Simulation summary

- BeCu3S4 (space group P-43m): DFT-HSE06 N(E) within ~0.4 eV of E$_{F}$ 0.393 states/eV per atom
- γ-VH2 (space group Fm-3m), neutral H vacancy, 24-atom cell: DFT (LDA) N(E) within ~0.4 eV of E$_{F}$ 0.480 states/eV per atom
- TiTaGe (space group P31m): BEEF-vdW N(E) within ~0.4 eV of E$_{F}$ 0.824 states/eV per atom
- ScSnTe (space group No. 129), titanium atom occupying a scandium lattice site, 1 out of 8: r2SCAN+SOC N(E) within ~0.4 eV of E$_{F}$ 0.427 states/eV per atom
- Al$_{3}$Co$_{8}$Si$_{5}$ (space group No. 1): DFT-r2SCAN N(E) within ~0.4 eV of E$_{F}$ 0.373 states/eV per atom, degree of spin polarisation around E$_{F}$ -28.95 %, maximum local spin moment 0.748 μB, alloy formation enthalpy from the P213 parent compounds CoSi and CoAl -63.75 meV/atom
- MnRuFeAl (space group R3m), neutral Ru-on-Mn antisite, 32-atom cell: TASK N(E) within ~0.4 eV of E$_{F}$ 0.733 states/eV per atom, degree of spin polarisation around E$_{F}$ -36.20 %, total magnetic moment per cell 16.17 μB, maximum local spin moment 3.722 μB
- Mo6CdS8 (space group R-3): GAM N(E) within ~0.4 eV of E$_{F}$ 0.569 states/eV per atom
- N$_{4}$Ti$_{3}$V (space group No. 65), neutral vanadium-on-titanium antisite defect (site 1 of 2), 32-atom host supercell: DFT-r2SCAN N(E) within ~0.4 eV of E$_{F}$ 0.514 states/eV per atom
- AlO$_{8}$W$_{3}$ (space group No. 2): DFT-r2SCAN N(E) within ~0.4 eV of E$_{F}$ 0.317 states/eV per atom
- In$_{2}$TiZn (space group No. 123): HSEsol N(E) within ~0.4 eV of E$_{F}$ 0.270 states/eV per atom
- TiWMo2Si8 (space group P4/mmm), neutral W vacancy, 48-atom cell: TM N(E) within ~0.4 eV of E$_{F}$ 0.269 states/eV per atom
- Al$_{2}$Co (space group No. 123): WC N(E) within ~0.4 eV of E$_{F}$ 0.444 states/eV per atom